DFT results

We ran r2SCAN+rVV10 on CF4 adsorbed on bare bixbyite In2O3(111) (coverage 0.56 per nm², intact) and found that its minimum non-bonding separation of adsorbate F from surface In is 2.87 Å and its largest Δd(C-F) on adsorption is -0.015 Å.